r2SCAN+rVV10 predicts that a short-circuited W(110)/Hf0.5Zr0.5O2(001)/W(110) capacitor with a polar Pca2_1 film (8 cation planes thick, ordered alloy, bcc W strained to fit the film, abrupt single-domain model, polarization counted from cubic fluorite, polarized from bottom to top, with one added O atom in the top electrode, one per 79 Å², neutral cell, planes counted from the interface that the polarization points away from) (remark: not checked against measurements) has a mean cation Bader charge q_Bader in cation plane 7 of 2.66 e and a mean cation Bader charge q_Bader in cation plane 8 of 2.28 e.

r2SCAN+rVV10 predicts that a shorted metal/ferroelectric/metal capacitor with P4mm PbTiO3 (001) on SrO-ended SrRuO3(001) (bottom) and under SrO-ended SrVO3(001) (top) (17 cation planes thick, ending in TiO2, cubic perovskite SrRuO3 and cubic perovskite SrVO3 strained to fit the film, abrupt single-domain model, polarized away from the top interface, reached by spontaneous reversal from the opposite polarity, planes counted from the interface that the polarization points away from) (remark: not checked against measurements) has a mean cation Bader charge q_Bader in cation plane 7 of 2.31 e, a mean cation Bader charge q_Bader in cation plane 8 of 1.44 e, a mean cation Bader charge q_Bader in cation plane 9 of 2.31 e, a mean cation Bader charge q_Bader in cation plane 10 of 1.44 e, a mean cation Bader charge q_Bader in cation plane 11 of 2.31 e and a mean cation Bader charge q_Bader in cation plane 12 of 1.44 e.

r2SCAN+rVV10 predicts that a shorted capacitor of tetragonal (P4mm) PbTiO3 (001) on SrO-ended SrRuO3(001) and under Pt(001) (17 cation planes thick, ending in TiO2, cubic perovskite SrRuO3 and fcc Pt strained to fit the film, abrupt single-domain model, polarized away from the top interface, reached by spontaneous reversal from the opposite polarity, planes counted from the interface that the polarization points away from) (remark: not checked against measurements) has a mean cation Bader charge q_Bader in cation plane 7 of 2.30 e, a mean cation Bader charge q_Bader in cation plane 8 of 1.43 e, a mean cation Bader charge q_Bader in cation plane 9 of 2.30 e, a mean cation Bader charge q_Bader in cation plane 10 of 1.43 e, a mean cation Bader charge q_Bader in cation plane 11 of 2.30 e and a mean cation Bader charge q_Bader in cation plane 12 of 1.43 e.

r2SCAN+rVV10 predicts that a shorted capacitor of polar (Pca21) Hf0.5Zr0.5O2 (001) between O-ended IrO2(100) electrodes (8 cation planes thick, ordered alloy, rutile IrO2 strained to fit the film, abrupt single-domain model, polarization counted from cubic fluorite, with 1/2 O removed and 1/2 F added for each outermost cation at its top interface, polarized toward the top interface, planes counted from the interface that the polarization points away from) (remark: not checked against measurements; an electrode reconstructed; the film became distorted at an interface) has a mean cation Bader charge q_Bader in cation plane 7 of 2.67 e and a mean cation Bader charge q_Bader in cation plane 8 of 2.63 e.

r2SCAN+rVV10 predicts that ferroelectric orthorhombic (Pca2_1) Hf0.5Zr0.5O2(001) sandwiched between short-circuited Si-terminated CoSi2(001) electrodes (8 cation planes thick, ordered alloy, fluorite-type CoSi2 strained to fit the film, abrupt single-domain model, polarization counted from cubic fluorite, with 1/2 F added for each outermost cation at its top interface, polarized toward the top interface, planes counted from the interface that the polarization points away from) (remark: not checked against measurements; the electrode is strained by up to 5.1%) has a mean cation Bader charge q_Bader in cation plane 7 of 2.67 e and a mean cation Bader charge q_Bader in cation plane 8 of 2.49 e.

r2SCAN+rVV10 predicts that (0001)-oriented wurtzite Al0.67Sc0.33N between short-circuited titanium-terminated TiN(111) electrodes (8 cation planes thick, ordered alloy with zigzag chains of the rarer cation, rock-salt TiN strained to fit the film, abrupt single-domain model, polarized from bottom to top, with one N vacancy in the layer of cation plane 4 from the bottom, one per 55 Å², neutral cell, planes counted from the interface that the polarization points away from) (remark: not checked against measurements; the electrode is strained by up to 5.6%) has a mean cation Bader charge q_Bader in cation plane 7 of 2.22 e and a mean cation Bader charge q_Bader in cation plane 8 of 1.72 e.

r2SCAN+rVV10 gives a shorted capacitor of tetragonal (P4mm) KNbO3 (001) between VN(001) electrodes (17 cation planes thick, ending in KO, rock-salt VN strained to fit the film, started as one domain, polarity named as it started, planes counted from the interface that the polarization points away from) (remark: not checked against measurements; the film split into two opposed domains, so its polarization and field are only means) a mean cation Bader charge q_Bader in cation plane 7 of 0.83 e, a mean cation Bader charge q_Bader in cation plane 8 of 2.80 e, a mean cation Bader charge q_Bader in cation plane 9 of 0.83 e, a mean cation Bader charge q_Bader in cation plane 10 of 2.79 e, a mean cation Bader charge q_Bader in cation plane 11 of 0.83 e and a mean cation Bader charge q_Bader in cation plane 12 of 2.80 e.

r2SCAN+rVV10 gives a short-circuited capacitor of tetragonal P4mm PbTiO3(001) with Co-terminated CoAl(001) electrodes (film of 16 cation layers, bottom termination TiO2, top termination PbO, CsCl-structure CoAl electrodes matched to the film lattice, ideal abrupt interfaces, single-domain, P directed away from the bottom interface, planes numbered from the bottom interface) (remark: not checked against measurements) a mean cation Bader charge q_Bader in cation plane 7 of 2.30 e, a mean cation Bader charge q_Bader in cation plane 8 of 1.43 e, a mean cation Bader charge q_Bader in cation plane 9 of 2.30 e, a mean cation Bader charge q_Bader in cation plane 10 of 1.43 e, a mean cation Bader charge q_Bader in cation plane 11 of 2.30 e and a mean cation Bader charge q_Bader in cation plane 12 of 1.43 e.

r2SCAN+rVV10 predicts that ferroelectric orthorhombic (Pca2_1) HfO2(001) sandwiched between short-circuited Si-terminated MoSi2(001) electrodes (8 cation planes thick, tetragonal MoSi2 strained to fit the film, abrupt single-domain model, polarization counted from cubic fluorite, polarized from bottom to top, with one O moved from the film's outermost layer into the electrode at the top interface, one per 52 Å², neutral cell, planes counted from the interface that the polarization points away from) (remark: not checked against measurements) has a mean cation Bader charge q_Bader in cation plane 7 of 2.65 e and a mean cation Bader charge q_Bader in cation plane 8 of 2.25 e.

r2SCAN+rVV10 predicts that a polar Pca2_1 Hf0.5Zr0.5O2(001) slab between the Ta faces of two TaN(111) electrodes shorted together (8 cation planes thick, ordered alloy, rock-salt TaN strained to fit the film, abrupt single-domain model, polarization counted from cubic fluorite, with 1/2 F added for each outermost cation at its top interface, polarized away from the top interface, planes counted from the interface that the polarization points away from) (remark: not checked against measurements; an electrode reconstructed) has a mean cation Bader charge q_Bader in cation plane 7 of 2.66 e and a mean cation Bader charge q_Bader in cation plane 8 of 2.17 e.

r2SCAN+rVV10 gives a polar Pca2_1 Hf0.5Zr0.5O2(001) slab between the Ti faces of two TiN(111) electrodes shorted together (8 cation planes thick, ordered alloy, rock-salt TiN strained to fit the film, abrupt single-domain model, polarization counted from cubic fluorite, polarized from bottom to top, with one added O atom in the bottom electrode, one per 79 Å², neutral cell, planes counted from the interface that the polarization points away from) (remark: not checked against measurements; an electrode reconstructed; the defect may be spread over several sites; the film became distorted at an interface) a mean cation Bader charge q_Bader in cation plane 7 of 2.54 e and a mean cation Bader charge q_Bader in cation plane 8 of 1.96 e.

r2SCAN+rVV10 gives a shorted capacitor of wurtzite Al0.86Sc0.14N (0001) between Ir(111) electrodes (8 cation planes thick, ordered alloy with zigzag chains of the rarer cation, fcc Ir strained to fit the film, abrupt single-domain model, planes counted from the interface that the polarization points away from) (remark: not checked against measurements) a mean cation Bader charge q_Bader in cation plane 7 of 2.32 e and a mean cation Bader charge q_Bader in cation plane 8 of 2.26 e.